DFT results

formula	space group	system	theory	result
Ta₅Se₈	C2/m, no. 12	gap: HSE06	r2SCAN+rVV10, with independent particles	thickness for OD 3 at 193 nm 45 nm; thin-film refractive index (n) at λ = 193 nm 2.34; film extinction coefficient at 193 nm 2.28
ScBeAsS	P3m1, no. 156	-	r2SCAN+rVV10	G 59 GPa; modulus of elasticity in tension 145 GPa
Fe₄CoGa	P4/mmm, no. 123	-	r²SCAN	E_form -0.08 eV/atom
W₂Re₄B₃	Ima2, no. 46	-	Meep, on r2SCAN+rVV10	248 nm extinction ratio as a wire-grid polarizer 36.4 dB; TM transmittance of the wire-grid polarizer at 248 nm 45 %
Rb₃Bi₂SbF₁₂	Pna2₁, no. 33	-	r2SCAN, at 0 K, by one route	P_s 41.1 μC cm⁻²
HfTiTaMo	F4̄3m, no. 216	-	r²SCAN	bulk modulus K 145 GPa
Mn₂FeB₄	Immm, no. 71	-	r²SCAN	E_form -0.28 eV/atom
CoGeTe(010) surface	P2₁/c, no. 14	spin polarization neglected	r2SCAN+rVV10	E_surf 1.36 J m-2
YNi₄In₃O₁₄(112̄0) surface	R3̄m, no. 166	spin polarization neglected	r2SCAN+U	ionization energy 5.20 eV
YSc₆Se₈	Immm, no. 71	-	r²SCAN	cell volume per atom 22.1 Å³ per atom
NaPt₃P	P4/nmm, no. 129	-	GGA-PBEsol	magnetic moment 0.00 Bohr magnetons per atom
Gd₃NbO₇	Ama2, no. 40	-	HSE	theoretical bandgap energy 4.34 eV
Ba2InUS6	Pmn21	-	r²SCAN	E_form -1.78 eV/atom
CsKSb	Pnma	-	r2SCAN+rVV10	cell volume per atom 41.5 Å³ per atom
CaZnNI(101) surface	Pbca, no. 61	-	r2SCAN+rVV10	E_surf 0.56 J m-2
Li₃La₅Ti₆Nb₂O₂₆(001) surface	P2, no. 3	-	r²SCAN	ionization energy 5.34 eV